Computed values

DFT (r2SCAN) gives a C interstitial in RhSi (Pnma) (a further low-energy position, C adjacent to 3 Si and 2 Rh, 1.43 Å off the closest undisplaced Rh site) (remark: not checked against measurements) an E − E_min, E_min being r2SCAN's most stable C site (3 Si and 2 Rh neighbours, host Si off its ideal sites), without zero-point correction of 0.04 eV.

PBEsol on rescaled r2SCAN geometries predicts that interstitial S in Mo2C (Pbcn) (another low site, S takes a site of C and pushes that atom out, S next to 6 Mo and 1 C, host C displaced off the lattice sites, 0.47 Å from the nearest ideal C site) (remark: not checked against measurements; the lowest interstitial has a host atom off its site, which may take a high barrier to reach) has a ΔE vs. r2SCAN ground-state site (S coordinated by 6 Mo, off-site host C), excl. ZPE of 0.03 eV.

RPBE on rescaled r2SCAN geometries gives a B interstitial in Ti2N (P42/mnm) (another low-energy site, B takes the site of one N and kicks it out, B with 6 Ti neighbors and 0.04 Å from the nearest ideal N site, host N off-lattice) (remark: not checked against measurements) an energy above the r2SCAN ground-state configuration (B coordinated by 6 Ti and 2 N, ZPE not included) of 0.07 eV.

PBEsol on rescaled r2SCAN geometries gives a Br interstitial in Ni2Si (Pnma) (alternative low-energy site, Br replacing and ejecting Si, coordinated by 10 Ni and 1 Si, with one Si_Ni antisite, off-site Ni host atoms, 0.19 Å from closest ideal Si position) (remark: not checked against measurements; the whole cell distorts with the interstitial, so it may depend much on the cell's size; the small cell strains the interstitial, raising its energy) an energy difference from r2SCAN's most stable Br site with 9 Ni plus 1 Si neighbors and off-lattice host Si/Ni, excluding ZPE of -0.03 eV.

PBEsol on rescaled r2SCAN geometries predicts that a B interstitial in MoN (Pnma) (another low-energy site, B takes the site of one N and kicks it out, B with 6 Mo neighbors and 0.07 Å from the nearest ideal N site, host N off-lattice) (remark: not checked against measurements) has an energy above the r2SCAN most stable configuration, 1-fold N-coordinated B with host N shifted from its lattice positions, ZPE not included of -0.20 eV.

DFT (r2SCAN) predicts that a F interstitial in MoC (P-6m2) (a further low-energy defect structure, host C dislodged to an off-lattice position by F taking its site, 6 Mo and 3 C around the F atom, which lies 0.43 Å from the closest ideal C site) (remark: not checked against measurements) has an energy above the r2SCAN ground-state configuration (F coordinated by 3 Mo and 6 C, ZPE not included) of 0.11 eV.

r2SCAN+rVV10 on rescaled r2SCAN geometries gives a Br interstitial in Cu (Fm-3m) (alternative low-energy site, Br replacing and ejecting Cu, 9 Cu neighbours, displaced Cu host atoms, 0.53 Å from the closest ideal Cu position) (remark: not checked against measurements; the small cell strains the interstitial, raising its energy) an energy above the r2SCAN most stable configuration, 6-fold Cu-coordinated Br with host Cu shifted from its lattice positions, ZPE not included of 0.08 eV.